formula	space group	case	method	remark	result
Ag₂CuAl₄	Imm2, no. 44	-	PET-OMat-S (machine-learned potential)	-	B_0 91 GPa
IrPd₅	P6̄m2, no. 187	silver-for-palladium substitution (Ag_Pd) (site 2 of 3), 1 of 45 replaced	DFT (PBEsol)	-	density of states within about 0.4 eV of the Fermi energy 1.694 states/eV per atom
Cr3Si-type V₃Ni	-	indium-for-nickel substitution (In_Ni), 1 of 8 replaced	hybrid DFT (HSE06)	-	density of states within about 0.4 eV of the Fermi energy 0.811 states/eV per atom
Ba2CaPt7Al2	R-3m	neutral Pt-on-Al antisite, 48-atom cell, from the pure elements	DFT (PBEsol)	doubtful: it relaxed to a cell whose proportions differ from the given one's by over 8%	energy of formation 1.96 eV
Sr2CuP2O8	C2/m	(001) surface, 18.8 Å film	DFT (PBEsol)	not the ground state	surface energy per unit area 0.38 J m-2
Nb3Zn	Pm-3n	Ga substituting for Zn, 1 in 8	r2SCAN+SOC	-	density of states within about 0.4 eV of the Fermi energy 1.186 states/eV per atom
UCu₂P₂O₁₀	C2/m, no. 12	selenium-for-oxygen substitution (Se_O) (site 4 of 4), 1 of 20 replaced	hybrid DFT (HSE06)	doubtful	theoretical width of the largest electronic gap close to E_F 1.937 eV
CsPbAs	R3m, no. 160	(010) surface, d_slab = 10.9 Å	DFT (PBEsol)	-	surface energy per unit area 0.35 J m-2